DFT results

tetragonal LuHfZr₂N in P4/mmm | GGA-PBEsol | formation enthalpy -0.72 eV atom⁻¹
CdZn2S3 in Cmc21 | r²SCAN | formation enthalpy -0.92 eV atom⁻¹